Compound & System & Method & Remark & Result \\
\hline
imidazole adsorbed on amorphous SiO2 with 4.1 F per nm² & associative (non-dissociative) adsorption at 0.69 nm⁻² & rev-vdW-DF2//r2SCAN+rVV10 & not checked against measurements; distant slab atoms move, so it may depend on the cell's size; one small patch, and a learned potential made the glass; the surface is metastable, as it has a lower form & electronic adsorption energy ΔE$_{ads}$, exothermic negative -0.99 eV \\
RhCl(CO)2 adsorbed on Rh(111) precovered with 3.0 Cl per nm² & 1.01 nm² cell & RPBE//rev-vdW-DF2 & the same calculation in rev-vdW-DF2 missed its lab check on clean surfaces & adsorbate binding energy (negative = attractive) -1.64 eV; shift in adsorption energy vs. the clean surface (positive if weaker) 0.28 eV \\